Simulation summary

Formula, System, Method, Remark, ¹⁷O HFC principal value Aii (lowest in magnitude) [MHz], ¹⁷O HFC principal value Aii (second largest in magnitude) [MHz], ¹⁷O HFC principal value Aii (greatest in magnitude) [MHz], Core-polarisation term of the isotropic ¹⁷O HFCC [MHz]
monoclinic ZrO2, "Al-H pair (Al_Zr–H_i), charge +1, spin 1/2, about C1 symmetry, nucleus: O with 4 Zr at 2.15 to 2.33 Å, 2.54 Å from the atom with the most spin", HSE06, "a lower, rearranged state exists", -1.62, -1.66, -14.0, 3.14